Calculated properties

SiHMe3 adsorbed on fluorinated bixbyite In2O3(111), with 3.4 bridging F per nm², coverage 0.56 per nm², reacted: split into SiC3H9 (on O) and H (on O), 1 Si-H bond opened by rev-vdW-DF2//r2SCAN+rVV10 (remark: not checked against measurements; electrons probably enter the slab's conduction band, so it's sensitive to the cell and method; other products may be lower) → reactive chemisorption energy, gas-phase reference (negative = exothermic) -2.00 eV
SiH3(NiPr2) adsorbed on bare Cu(100), coverage 0.99 per nm², reacted: split into SiC6H16N (on Cu) and H (on Cu), 1 Si-H bond opened by rev-vdW-DF2 (remark: the same calculation in r2SCAN+rVV10 missed its lab check; other products may be lower) → reactive chemisorption energy, gas-phase reference (negative = exothermic) -1.36 eV
hexafluoroacetylacetone (enol) adsorbed on fluorinated bixbyite Y2O3(111), with 3.1 bridging F per nm², coverage 0.52 per nm², reacted: split into C5HO2F6 (on Y) and H (on O), 1 O-H bond opened by HSE06-D3//r2SCAN+rVV10 (remark: not checked against measurements; other products may be lower) → reactive chemisorption energy, gas-phase reference (negative = exothermic) -2.98 eV
CF2 adsorbed on AlN(10-10), with one NH2 on each top Al and one H on each top N, coverage 1.08 per nm², reacted: CHF2 (with H from the surface, on N) by ωB97M-V//r2SCAN+rVV10 (remark: not checked against measurements; other products may be lower) → reactive chemisorption energy, gas-phase reference (negative = exothermic) -2.88 eV
adsorption structure of F2 on bare, non-hydroxylated m-HfO2(001), coverage 0.95 per nm², reacted: split into 2 × F (on Hf), 1 F-F bond opened by rev-vdW-DF2//r2SCAN+rVV10 (remark: not checked against measurements; the surface is metastable, as it has a lower form) → reactive chemisorption energy, gas-phase reference (negative = exothermic) -6.13 eV
AlMe2(OiPr) adsorbed on bare Cu2O(111), coverage 0.81 per nm², reacted: split into AlC4H10O (on Cu and O) and CH3 (on O), 1 Al-C bond opened by ωB97M-V//r2SCAN+rVV10 (remark: not checked against measurements; counts from the monomer, though the vapour can be largely dimers; other products may be lower) → reactive chemisorption energy, gas-phase reference (negative = exothermic) -3.73 eV
WCl5 adsorbed on bare TiSi2(001), Strukturbericht type C54, coverage 0.64 per nm², reacted: split into WCl4 (on Si and Ti) and Cl (on Ti), 1 W-Cl bond opened by optB88-vdW (remark: not checked against measurements; the thin slab distorts; the surface is metastable, as it has a lower form; other products may be lower) → reactive chemisorption energy, gas-phase reference (negative = exothermic) -7.13 eV
OH adsorbate on NH2-modified α-cristobalite SiO2(101) (NH2: 4.9 nm⁻²), coverage 0.61 per nm², reacted: its O on 1 Si, H2N came loose from the slab, and in the surface 1 Si-N bond opened by r2SCAN+rVV10 (remark: not checked against measurements; the surface is metastable, as it has a lower form; other products may be lower) → reactive chemisorption energy, gas-phase reference (negative = exothermic) -1.33 eV
F2 adsorbed on the hydroxylated (010) surface of β-Ga2O3 bearing 5.8 terminal OH/nm² and 5.8 bridging OH/nm², coverage 0.73 per nm², reacted: split into OHF (with OH from the surface, unbound) and F (on Ga), 1 F-F bond opened by ωB97M-V//r2SCAN+rVV10 (remark: not checked against measurements; other products may be lower) → reactive chemisorption energy, gas-phase reference (negative = exothermic) -2.37 eV
CF2 on a GaAs(100)-(2×2) surface terminated by As-S heterodimers, coverage 0.78 per nm², reacted: its C on 1 As and 1 S, inserted into a surface bond, and in the surface 1 As-S bond opened by rev-vdW-DF2//r2SCAN+rVV10 (remark: not checked against measurements; other products may be lower) → reactive chemisorption energy, gas-phase reference (negative = exothermic) -1.88 eV
AlEt3 adsorbed on fluorinated rutile SnO2(110), with 4.7 terminal F and 4.7 bridging F per nm², coverage 0.78 per nm², reacted: its Al on 2 F, rearranged, and in the adsorbate 1 Al-C bond opened and 1 C-C bond formed by rev-vdW-DF2//r2SCAN+rVV10 (remark: not checked against measurements; electrons probably enter the slab's conduction band, so it's sensitive to the cell and method; depends on the slab's thickness; counts from the monomer, though the vapour can be largely dimers) → reactive chemisorption energy, gas-phase reference (negative = exothermic) -5.02 eV
acetylacetone (enol) adsorbed on hydroxylated tetragonal SrTiO3(001), SrO-ended, with 3.3 OH that bridge two Sr and 3.3 lattice OH per nm², coverage 0.83 per nm², reacted: split into C5H7O2 (on Sr) and H (on O), 1 O-H bond opened by HSE06-D3//r2SCAN+rVV10 (remark: not checked against measurements; the real surface's reconstruction is left out; the surface is metastable, as it has a lower form; other products may be lower) → reactive chemisorption energy, gas-phase reference (negative = exothermic) -2.00 eV
H2O2 adsorbed on the hydroxylated (0001) surface of wurtzite ZnO with 5.6 bridging OH per nm², coverage 0.92 per nm², reacted: split into O2H (on Zn) and H (on O), 1 O-H bond opened by rev-vdW-DF2//r2SCAN+rVV10 (remark: not checked against measurements; the slab has an unscreened polarization field; other products may be lower) → reactive chemisorption energy, gas-phase reference (negative = exothermic) -1.63 eV
SiHMe3 adsorbed on bare hexagonal La2O3(0001), coverage 0.83 per nm², reacted: split into SiC3H9 (on O) and H (on La), 1 Si-H bond opened by rev-vdW-DF2//r2SCAN+rVV10 (remark: not checked against measurements; other products may be lower) → reactive chemisorption energy, gas-phase reference (negative = exothermic) -0.51 eV
ZnEt2 adsorbed on fluorinated α-Al2O3(1-102), with 8.2 terminal F and 8.2 bridging F per nm², coverage 0.82 per nm², reacted: split into ZnC2H5 (on F) and C2H5 (on Al), 1 Zn-C bond opened by rev-vdW-DF2//r2SCAN+rVV10 (remark: not checked against measurements; the surface is metastable, as it has a lower form; other products may be lower) → reactive chemisorption energy, gas-phase reference (negative = exothermic) -2.19 eV
SiBr4 adsorbed on clean cubic TaN(100) (distorted), coverage 0.65 per nm², reacted: split into SiBr2 (on N and Ta) and 2 × Br (on Ta), 2 Br-Si bonds opened by rev-vdW-DF2 (remark: the same calculation in r2SCAN+rVV10 missed its lab check; the thin slab distorts; the surface is metastable, as it has a lower form; other products may be lower) → reactive chemisorption energy, gas-phase reference (negative = exothermic) -4.38 eV